First-principles data

[HSE06 ΔSCF on r2SCAN+rVV10 geometries] amorphous InGaZnO4 with 6.9 OH per nm², surface Ga atom (bonded to 5 O; 4.4 Å below the adsorbate-free surface's top heavy atom) beside intact adsorbed Si2Cl6, coverage 0.86 per nm² (remark: its lab check passed, but had no case like this; one small patch, and a learned potential made the glass; the surface is metastable, as it has a lower form; at best metastable, as a reacted form is lower; a bond of the surface opens): Ga 2p3/2 binding energy shift relative to the substrate peak = -0.03 eV